With HSE06, we obtain for Fe3InCd2 in P4/mmm a computed band gap of 0.00 eV.
With HSE06+D3(BJ), we obtain for C5H5BO4 in P2_1/c a computed band gap of 3.71 eV.
Calculations on In3P2As in Immm with HSE06 yield a computed band gap of 0.00 eV.
With HSEsol, we obtain for SrMnAs in P4/nmm (at 4.5 GPa) (remark: doubtful: it relaxed to a cell whose proportions differ from the given one's by over 8%) a computed band gap of 0.00 eV.